Simulation summary

[LAK on r2SCAN geometries] amorphous Ga-Zn oxide (Ga:Zn = 2:1), Zn atom (bonded to 4 O; 3.27 Å from the defect) at an O vacancy (charge 0; the missing O was bonded to 2 Ga and 1 Zn; nearest metals Ga at 1.5 Å, Ga at 1.6 Å, Zn at 3.3 Å, Ga at 3.3 Å and Ga at 3.5 Å) (remark: such values missed their lab check; a learned potential made the glass): zinc-67 quadrupolar coupling C_Q = 19.3 MHz
[DFT-r2SCAN] amorphous indium zinc oxide with an atomic In:Zn ratio of 1:1, Zn atom (bonded to 4 O; to 5 O without the defect; 3.11 Å from the defect) at interstitial H (charge -1; as a hydroxyl; nearest metals In at 2.5 Å, In at 2.5 Å, In at 2.7 Å, Zn at 2.8 Å and In at 2.9 Å) (remark: such values missed their lab check; a learned potential made the glass; it may ionize in a larger cell; metals trap two of the electrons, and in HSE06 such forms are almost never as stable as charge +1): zinc-67 quadrupolar coupling C_Q = 20.4 MHz, η (EFG) = 0.61
[LAK on r2SCAN geometries] In-Ga-Zn oxide (amorphous, 1:4:1 metal atomic ratio), Zn atom (bonded to 5 O; 3.32 Å from the defect) at interstitial H (charge -1; as a hydroxyl; nearest metals Ga at 2.5 Å, In at 2.7 Å, In at 2.8 Å, In at 3.2 Å and Ga at 3.2 Å) (remark: such values missed their lab check; a learned potential made the glass; metals trap two of the electrons, and in HSE06 such forms are almost never as stable as charge +1): zinc-67 quadrupolar coupling C_Q = -13.2 MHz
[DFT-r2SCAN] amorphous InGaZnO4, Zn atom (bonded to 4 O; 3.81 Å from the defect) at an O vacancy with one H 2.6 Å away (charge -1; as H on metal; the missing O was bonded to 1 In, 1 Ga and 1 Zn; the metals nearest to the vacant site are In at 1.5 Å, Ga at 1.6 Å, Ga at 2.6 Å, Ga at 3.5 Å and Ga at 3.6 Å) (remark: such values missed their lab check; a learned potential made the glass; the structure isn't a minimum in HSE06; metals trap two of the electrons, and in HSE06 such forms are almost never as stable as charge +1): zinc-67 quadrupolar coupling C_Q = -27.8 MHz, η (EFG) = 0.24
[LAK on r2SCAN geometries] amorphous gallium zinc oxide with an atomic Ga:Zn ratio of 1:5, Zn atom (bonded to 4 O; 2.46 Å from the defect) at interstitial H (charge +1; as a hydroxyl; nearest metals Zn at 2.5 Å, Ga at 2.5 Å, Zn at 2.5 Å, Zn at 2.6 Å and Zn at 2.7 Å) (remark: such values missed their lab check; a learned potential made the glass): zinc-67 quadrupolar coupling C_Q = 25.1 MHz
[r2SCAN with semicore states] amorphous indium zinc oxide with an atomic In:Zn ratio of 1:3, Zn atom (bonded to 3 O at 1.88 to 1.92 Å), sample 6, generated by quenching, no defect introduced (remark: such values missed their lab check; a learned potential made the glass): zinc-67 quadrupolar coupling C_Q = 57.5 MHz
[HSE06 on r2SCAN geometries] In-Ga-Zn oxide (amorphous, 2:3:1 metal atomic ratio), Zn atom (bonded to 4 O; 3.57 Å from the defect) at an O vacancy holding two H (charge +2; as one H on metal and a hydroxyl; the missing O was bonded to 1 In and 2 Ga; nearest metals Ga at 1.9 Å, In at 1.9 Å, Ga at 3.1 Å, Ga at 3.2 Å and Ga at 3.6 Å) (remark: such values missed their lab check; a learned potential made the glass; includes a lasting rearrangement of the glass): zinc-67 quadrupolar coupling C_Q = 21.2 MHz
[DFT-r2SCAN] In-Ga-Zn oxide (amorphous, 2:1:3 metal atomic ratio), Zn atom (bonded to 4 O; 3.91 Å from the defect) at an O vacancy with one H 3.6 Å away (charge -1; as H on metal; the missing O was bonded to 1 In, 2 Ga and 1 Zn; the metals nearest to the vacant site are Ga at 1.3 Å, In at 1.7 Å, Zn at 2.7 Å, Ga at 3.1 Å and Zn at 3.3 Å) (remark: such values missed their lab check; a learned potential made the glass; metals trap two of the electrons, and in HSE06 such forms are almost never as stable as charge +1): zinc-67 quadrupolar coupling C_Q = 38.2 MHz, η (EFG) = 0.73